crystal & case & functional & remark & result \\
\hline
Ge(100)(2×1) with 0.5 ML OH and 0.5 ML H paired on each dimer, with OH confined to one side of the row & F atom (in C5H2F6O2; bonded to C; one of 6 alike) of reacted hexafluoroacetylacetone (enol) (turned into C5H3F6O3 (with OH from the slab, on Ge)), coverage 0.78 per nm² & r²SCAN on r²SCAN+rVV10 geometries & other products may be lower & ground-state QTAIM charge of F -0.66 e; Q$_{Bader}$ of F (final state, incl. core-hole charge) 0.07 e; increase in the adsorbate's Bader electron population with the core hole (an overestimate of the charge transfer) 0.13; peak-to-peak variation of the initial-state fluorine 1s shift among like atoms 0.17 eV \\
clean monoclinic ZrO$_2$($\bar{1}$11) slab & F atom (in C2F3O2; bonded to C; one of 3 alike) of reacted CF3COOH (split into C2F3O2 (on Zr) and H (on O)), coverage 0.75 per nm² & r²SCAN on r²SCAN+rVV10 geometries & other products may be lower & ground-state QTAIM charge of F -0.66 e; Q$_{Bader}$ of F (final state, incl. core-hole charge) 0.08 e; increase in the adsorbate's Bader electron population with the core hole (an overestimate of the charge transfer) 0.12 \\
AlN(0001), with three F for every four top Al atoms & surface F atom (bonded to Al; 0.1 Å below the adsorbate-free surface's top heavy atom; one of 2 alike) beside intact adsorbed HF, coverage 1.00 per nm² & r²SCAN on r²SCAN+rVV10 geometries & the slab has an unscreened polarization field; partly dissociated, with a bond stretched by over 18%; a bond of the surface opens & ground-state QTAIM charge of F -0.85 e; Q$_{Bader}$ of F (final state, incl. core-hole charge) -0.01 e; peak-to-peak variation of the initial-state fluorine 1s shift among like atoms 0.22 eV \\
OH-terminated m-HfO$_2$($\bar{1}$11) (terminal OH: 2.3 nm⁻², bridging OH: 2.3 nm⁻²) & F atom (bonded to S; 2.6 Å above the adsorbate-free surface's top heavy atom) of intact adsorbed SF4, coverage 0.76 per nm² & r²SCAN on r²SCAN+rVV10 geometries & partly dissociated, with a bond stretched by over 18%; at best metastable, as a reacted form is lower & ground-state QTAIM charge of F -0.66 e; Q$_{Bader}$ of F (final state, incl. core-hole charge) 0.05 e; increase in the adsorbate's Bader electron population with the core hole (an overestimate of the charge transfer) 0.28 \\